DFT results

Q: What does scalar-relativistic LDA give for a single gas-phase pair of neutral As and Sn atoms (ΔE = E_pair − ΣE_atom, lowest electronic state identified) (remark: not checked against measurements)?
A: The interatomic potential at 2.2 Å is -3.478 eV.

Task: estimate the r2SCAN+rVV10 result for a free-standing (101) film of 8 cation layers cut from tetragonal (P42/nmc) ZrO2 (indexed on a 3.6 × 3.6 × 5.2 Å cell, with 4 H2O taken up on each face per 45 Å² cell) (remark: this method missed its lab check).
Answer: surface formation energy (mean of both faces, relative to the crystal and free H2O at 0 K) -0.29 J m-2 and E_ads per H2O on the clean slab (negative if exothermic) -1.245 eV

Q: What does r2SCAN+rVV10//rev-vdW-DF2 give for SiBr2N(CH3)2(ads) → N(CH3)2(ads) + SiBr2(ads) on C54-phase TiSi2(111) with Si termination (remark: the same calculation in rev-vdW-DF2 missed its lab check)?
A: The activation barrier relative to the adsorbed reactant is 0.71 eV.

Task: estimate the rev-vdW-DF2 result for the band of the bend of OH bonded to two Al and Hf (the lower in wavenumber of 2 such; 2 modes per cell) at the reacting site before the step O-HfCl3* + H2O → O-HfCl2(OH)* + HCl (earlier: HfCl4 binds at O-H and loses Cl as HCl) on hydroxyl-terminated α-Al2O3(0001) (15.3 μ-OH/nm²) (lateral cell size 1.4 nm²) (remark: such values missed their lab check in r2SCAN+rVV10; less sure, as it couples to atoms that were held).
Answer: intensity-weighted mean harmonic frequency 826 cm-1

Task: estimate the RPBE on rescaled r2SCAN geometries result for a freestanding (001) thin film (t = 3.06 nm) of orthorhombic NiSi (space group Pnma, no. 62) (slab of 44 atomic planes cleaved to leave Si 0.59 Å above the underlying Ni plane on each face, conduction along [010] at 300 K) (remark: not checked against measurements; a slightly lower magnetic state may exist).
Answer: ballistic conductance per unit width at E − E_F = -0.2 eV 18.8 G₀/nm, ballistic conductance per unit width at E − E_F = -0.1 eV 19.8 G₀/nm, ballistic conductance per unit width at E − E_F = +0.1 eV 20.3 G₀/nm and ballistic conductance per unit width at E − E_F = +0.2 eV 20.5 G₀/nm

Q: What does optB88-vdW//rev-vdW-DF2 give for the elementary step N2* → 2 N* on Al3Sc(111) with mixed Al/Sc termination (remark: not checked against measurements)?
A: The surface reaction energy ΔE, each adsorbate in its own cell is -1.61 eV.

Q: What does vdW-DF2 give for WCl6 on (1×1)-H/Ru(0001), H at fcc sites (molecular adsorption, coverage 0.99 nm⁻²) (remark: not checked against measurements)?
A: The electronic adsorption energy ΔE_ads, exothermic negative is -0.65 eV.

Task: estimate the r2SCAN meta-GGA result for one added water molecule (whole or as two hydroxyls) in amorphous In-Zn oxide (In:Zn = 1:2) (at a site beside a void where it rests at charge 0 as two hydroxyls, with O bonded to In at 2.12 Å, In at 2.20 Å, and O bonded to Zn at 1.99 Å, In at 2.25 Å, In at 2.33 Å) (remark: a learned potential made the glass; not checked against measurements, and a related check on crystals missed; one site in one model).
Answer: energy difference ΔE (two hydroxyls minus intact molecule) -0.21 eV

Q: What does rev-vdW-DF2 give for the reaction CHNC* → CH* + CN* on Co/Si-terminated CoSi(100) (remark: not checked against measurements)?
A: The surface reaction energy ΔE, each adsorbate in its own cell is -0.10 eV.

Q: What does G₀W₀@r2SCAN + r2SCAN relaxation energies give for erbium at the carbon position in 4H-CSi (Wyckoff 2a site, 4-fold coordinated by Si, mean neighbour distance 1.89 Å) (remark: an unsure finite-size correction; the host's gap may be too narrow; not converged with the cell's size; not checked against measurements; 4f levels left out)?
A: The E(4+/3+) - E_VBM is 0.62 eV and the E(3+/2+) - E_VBM is 1.31 eV.

Q: What does HSE06 hybrid DFT give for interstitial H near the interface of nitrided SiO2 on 4H-SiC(11-20) (on the a-SiO2 side, 5.5 Å from interface 1, bonds: 1 O at charge +1, 1 Si at charge -1) (remark: one site in one model; its depth differs with its charge)?
A: The total spin magnetization in charge state -1 is 0.00 μB, the nearest-neighbour distance of the H atom (H–Si), q = -1 is 1.492 Å and the Q(H) from IAO analysis, charge state -1 is -0.23 e.

Q: What does r2SCAN+rVV10 give for a surface Hf atom (bonded to 6 O, and to O of the adsorbate; 1.7 Å below the adsorbate-free surface's top heavy atom) beside the adsorbed product of the step O-HfCl3* + H2O → O-HfCl2(OH)* + HCl (earlier: HfCl4 binds at O-H and loses Cl as HCl) on surface-hydroxylated m-HfO2(-111) (2.3 OH_t and 2.3 OH_br per nm²) (adsorption density 0.76 nm⁻²) (remark: the product may have lower forms)?
A: The min. Hf-O bond distance is 2.02 Å, the longest Hf-O bond distance is 2.30 Å and the Hf–O bond length to the adsorbate is 2.18 Å.